{"formula": "amorphous LaAlO3", "case": "reaction Al-O + HCl → Al-Cl + H-O of one molecule with one Al-O bond, mean over 3 typical bonds", "xc": "rev-vdW-DF2 on r2SCAN+rVV10 geometries", "remark": "the same calculation in r2SCAN+rVV10 missed its lab check on reaction energies; a learned potential made the glass; the search is unsure in glasses with a metal; many such bonds gave no path; at some sites the attacked bond doesn't fully break; at some sites it includes a lasting rearrangement of the glass", "reaction energy ΔE referenced to the isolated molecule and the bare glass, negative if favorable [eV]": 0.80}
{"formula": "Si(100)-(2×1) passivated with one F per dimer atom (two per dimer)", "case": "etch step (*Si)2(*SiF)SiF + F(g) → (*Si)2SiF2 + *SiF• (F• breaking the Si-Si dimer bond), 1.18 nm² slab cell", "xc": "HSE06-D3(BJ)//r2SCAN+rVV10 with a ωB97M-V cluster correction", "remark": "not checked against measurements", "ΔE from the separated reactants to the product [eV]": -3.94}
{"formula": "(0001) surface of GaN with three quarters of the topmost gallium atoms capped by NH₂ and the remainder by NH₃", "case": "etch step *Ga + *NH2 + HI(g) → *Ga-I + NH3(g) (HI turning NH2 into NH3), 1.05 nm² slab cell", "xc": "RPBE//r2SCAN+rVV10", "remark": "not checked against measurements; the polar slab has an unscreened field", "reaction energy from the separated reactants to the separated products, at the best site found [eV]": -0.74, "reaction energy before product desorption, relative to the separated reactants [eV]": -0.34}
{"formula": "the reaction CCF2* → CF2* + C* on Rh(100)", "xc": "r2SCAN+rVV10//rev-vdW-DF2", "remark": "not checked against measurements", "reaction energy relative to isolated adsorbed species, without coadsorbate interactions [eV]": -0.73}
{"formula": "surface reaction CH₂CH₂I_ads → CH₂CHI_ads + H_ads on single-crystal Pt(111)", "xc": "r2SCAN+rVV10//rev-vdW-DF2", "remark": "not checked against measurements", "reaction energy relative to isolated adsorbed species, without coadsorbate interactions [eV]": -0.34}
{"formula": "reaction RuO(cymene)* → RuO* + cymene* on Ru(10-11)", "case": "cymene: p-cymene", "xc": "r2SCAN+rVV10//rev-vdW-DF2", "remark": "this method puts whole depositions too far uphill; an adsorbate's ring lies on the surface, and has nearly left its metal", "reaction energy relative to isolated adsorbed species, without coadsorbate interactions [eV]": -0.36}
{"formula": "surface reaction CO(ads) → C(ads) + O(ads) on Ir(111) with CO preadsorbed at a coverage of 3.9 nm⁻²", "case": "slab cell with a surface area of 1.03 nm²", "xc": "optB88-vdW//rev-vdW-DF2", "remark": "not checked against measurements", "reaction energy relative to isolated adsorbed species, without coadsorbate interactions [eV]": 1.30}
{"formula": "organosilicate glass (SiCOH) with CH2 as a quarter of its bridges (modelled as Si32C16O48H32)", "case": "reaction Si-C + HBr → Si-Br + H-C of one molecule with one Si-C bond, at one 1.87 Å bond picked for a low transition state, with the attacked Si bonded to 2 O and 2 C, and the leaving C to 2 H and 2 Si at angles of 109°, 110° and 111° to the bond", "xc": "r2SCAN on r2SCAN+rVV10 geometries", "remark": "the same calculation in r2SCAN+rVV10 missed its lab check on reaction energies; the glass is a bond-switching model", "reaction energy ΔE referenced to the isolated molecule and the bare glass, negative if favorable [eV]": 0.32}
{"formula": "CH₃CH(CH₃)NCHCH₃(ads) → CH₃CH(CH₃)NCCH₃(ads) + H(ads) on Al-terminated NiAl(100)", "xc": "r2SCAN+rVV10//rev-vdW-DF2", "remark": "not checked against measurements", "reaction energy relative to isolated adsorbed species, without coadsorbate interactions [eV]": -0.08}
{"formula": "amorphous SiO2 with 4.1 OH per nm²", "case": "etch step (*O)2SiF2 + HCl(g) + NH3(g) → (*O)SiClF2 + *OH + NH3(g) (HCl breaking the Si-O back bond, with NH3 as the proton's relay; once the site has reacted with 1 HF), at the Si that starts bonded to F at 1.57, F at 1.58, O at 1.60 and O at 1.61 Å, whose 1.61 Å bond breaks, 1.45 nm² cell", "xc": "rev-vdW-DF2//r2SCAN+rVV10", "remark": "not checked against measurements; one patch of a glass that a learned potential made; one site of one small amorphous model; the surface is metastable, as it has a lower form", "E_rxn (non-interacting products minus non-interacting reactants) [eV]": -0.10}
{"formula": "dissociation RhCl(CO)* → RhCl* + CO* on the Si-terminated RhSi(011) surface (MnP structure, axis setting b < a < c) precovered with 15.2 Si atoms per nm²", "case": "slab cell with a surface area of 1.58 nm²", "xc": "optB88-vdW//rev-vdW-DF2", "remark": "this method puts whole depositions too far uphill; an adsorbed state may be short-lived; the surface itself rearranges", "reaction energy relative to isolated adsorbed species, without coadsorbate interactions [eV]": 0.28}
{"formula": "the reaction CO2* → CO* + O* on Si-terminated tetragonal WSi2(112) precovered with 12.9 O per nm²", "case": "1.24 nm² cell", "xc": "optB88-vdW//rev-vdW-DF2", "remark": "not checked against measurements; the surface itself rearranges; the layer rearranges into a higher form than its reference, and a lower one may exist; may include a further rebuilding of the surface", "reaction energy relative to isolated adsorbed species, without coadsorbate interactions [eV]": -0.58}
{"formula": "SiBrCH₃(ads) → SiCH₃(ads) + Br(ads) on clean Si-terminated ZrSi₂(021), axes c < a < b", "xc": "rev-vdW-DF2", "remark": "not checked against measurements", "reaction energy relative to isolated adsorbed species, without coadsorbate interactions [eV]": -0.82}
{"formula": "dissociation step Mo(NH₃)P(PF₃)₂(ad) → Mo(NH₃)P(PF₃)(ad) + PF₃(ad) on β-Mo₂N(001) with mixed Mo/N termination", "xc": "rev-vdW-DF2", "remark": "this method puts whole depositions too far uphill", "reaction energy relative to isolated adsorbed species, without coadsorbate interactions [eV]": 0.17}
{"formula": "amorphous phase of Ga₂O₃", "case": "reaction Ga-O + HCl → Ga-Cl + H-O of one molecule with one Ga-O bond, attack at the Ga of one GaO6 unit, 2.01 Å bond taken as typical, leaving O shared by 3 Ga at 107° and 131° to this bond", "xc": "r2SCAN+rVV10", "remark": "this method missed its lab check on reaction energies; a learned potential made the glass; other bonds change too; the search is unsure in glasses with a metal; the molecule falls apart with no barrier", "reaction energy ΔE referenced to the isolated molecule and the bare glass, negative if favorable [eV]": 0.69}
{"formula": "reaction Al(C2H5)2(dmap)* → Al(C2H5)2* + dmap* on Al/Cu-terminated η2-CuAl(001) (axes b < c < a)", "case": "dmap: 1-dimethylamino-2-propoxide", "xc": "r2SCAN+rVV10//rev-vdW-DF2", "remark": "this method puts whole depositions too far uphill", "reaction energy relative to isolated adsorbed species, without coadsorbate interactions [eV]": 0.53}
{"formula": "the reaction Sc(MeCp)2* → Sc(MeCp)* + (MeCp)* on Sc/Si-terminated ScSi(010) (axes c < a < b)", "xc": "optB88-vdW//rev-vdW-DF2", "remark": "this method puts whole depositions too far uphill", "reaction energy relative to isolated adsorbed species, without coadsorbate interactions [eV]": 0.74}
{"formula": "Ta(110) with 3.3 Cl/nm² on the terrace", "case": "etch step *TaOCl2 + *Cl → TaOCl3(g) (the Ta is an adatom, and takes Cl from the terrace), 1.23 nm² slab cell", "xc": "RPBE//r2SCAN+rVV10", "remark": "not checked against measurements", "reaction energy including product desorption [eV]": 2.31, "surface reaction energy before product desorption [eV]": 0.63, "E_des(product) [eV]": 1.69, "reaction energy to the adsorbed product in its lowest form found [eV]": 0.40, "energy to desorb the gaseous product from its lowest-energy adsorbed form found [eV]": 1.91}
{"formula": "bare tetragonal W2N(001), of the β-Mo2N type", "case": "etch step NF3(g) → 2 F (each on 1 W) + NF (on 1 W) (NF3 breaking its N-F bond), 1.46 nm² slab cell", "xc": "r2SCAN+rVV10", "remark": "not checked against measurements; the surface is metastable, as it has a lower form", "ΔE from the separated reactants to the product [eV]": -8.71}
{"formula": "the reaction NiCl2* → NiCl* + Cl* on Ni-terminated δ-Ni2Si(100) (axes b < a < c) precovered with 5.7 Cl per nm²", "case": "1.05 nm² cell", "xc": "rev-vdW-DF2", "remark": "this method puts whole depositions too far uphill; an adsorbed state may be short-lived; it may split as it lands", "reaction energy relative to isolated adsorbed species, without coadsorbate interactions [eV]": -0.10}
{"formula": "amorphous phase of ZnSnO₃", "case": "reaction Sn-O + H2O → Sn-OH + H-O of one molecule with one Sn-O bond, one reaction site chosen for a low transition state: 2.15 Å bond, attacked Sn 6-fold coordinated by O, leaving O linked to 2 Sn and 1 Zn, making angles of 102° and 103° with the bond", "xc": "r2SCAN on r2SCAN+rVV10 geometries", "remark": "the same calculation in r2SCAN+rVV10 missed its lab check on reaction energies; a learned potential made the glass; other bonds change too; the search is unsure in glasses with a metal; the attacked bond doesn't fully break", "reaction energy ΔE referenced to the isolated molecule and the bare glass, negative if favorable [eV]": 0.13}
{"formula": "CH₃N* → CH₂N* + H* on Co/Si-terminated CoSi₂(110)", "xc": "r2SCAN+rVV10//rev-vdW-DF2", "remark": "not checked against measurements", "reaction energy relative to isolated adsorbed species, without coadsorbate interactions [eV]": 0.70}
{"formula": "surface reaction SiH₂Cl₂* → SiHCl₂* + H* on the (110) face of CsCl-type RuSi with mixed Ru–Si termination and 16.5 preadsorbed Ru per nm²", "case": "slab cell with a surface area of 0.97 nm²", "xc": "RPBE//rev-vdW-DF2", "remark": "not checked against measurements; the program warned about an electronic state; an adsorbed state may be short-lived; it may split as it lands; the surface itself rearranges", "reaction energy relative to isolated adsorbed species, without coadsorbate interactions [eV]": -1.94}
{"formula": "amorphous Ta2O5", "case": "reaction Ta-O + CH3OH → Ta-OCH3 + H-O of one molecule with one Ta-O bond, mean over 3 typical bonds", "xc": "PBE0-D3(BJ) on r2SCAN+rVV10 geometries", "remark": "the same calculation in r2SCAN+rVV10 missed its lab check on reaction energies; a learned potential made the glass; the search is unsure in glasses with a metal; at some sites the attacked bond doesn't fully break; at some sites it includes a lasting rearrangement of the glass", "reaction energy ΔE referenced to the isolated molecule and the bare glass, negative if favorable [eV]": 1.27}